{"compound": "reaction SiClI* → SiI* + Cl* on Si-terminated ZrSi2(021) (axes c < a < b)", "method": "rev-vdW-DF2", "remark": "the saddle is mainly another motion than the bond's breaking", "chlorine-silicon distance in the activated complex (bond being broken) [Å]": 2.32, "absolute value of the transition-state imaginary frequency, frozen slab [cm-1]": 13, "q_ads(TS), net Bader charge [e]": -0.47, "ZPE difference between transition state and initial state [eV]": -0.01}
{"compound": "gas-phase reaction Cr(hfac)3 → Cr(hfac)2 + hfac", "system": "hfac: hexafluoroacetylacetonato", "method": "a collision-limit estimate on PBE0-D3(BJ)", "remark": "not checked against measurements", "log10 of the upper-bound first-order rate constant (s⁻¹) in the high-pressure limit at 200 °C": -13.5, "log10 of the upper-bound first-order rate constant (s⁻¹) in the high-pressure limit at 300 °C": -7.2, "log10 of the upper-bound first-order rate constant (s⁻¹) in the high-pressure limit at 400 °C": -2.9}
{"compound": "CCHCHCHCCHCHC* dissociation into CCHCHCHC* and CHCHC* on Rh(111)", "method": "RPBE//rev-vdW-DF2", "remark": "not checked against measurements", "ΔE of reaction with adsorbates at infinite separation [eV]": 0.06}
{"compound": "clean W(110) surface", "system": "surface W atom (bonded to 10 W, and to 3 C of the adsorbate; 0.1 Å above the adsorbate-free surface's top heavy atom) beside reacted PhSH (split into C6H5S (on W) and H (on W)), adsorbed at a surface density of 0.88 × 10¹⁴ per cm²", "method": "r²SCAN ΔSCF on r²SCAN+rVV10 geometries", "remark": "its lab check passed, but had no case like this; other products may be lower", "W 4f7/2 BE (vs. EF, one-point calibration to experiment) [eV]": 31.27, "W 4f7/2 binding energy shift relative to the substrate peak [eV]": -0.12, "W 4f7/2 initial-state shift vs. the substrate line [eV]": -0.02, "W 4f7/2 XPS shift due to final-state effects, measured from the substrate's own peak [eV]": -0.10}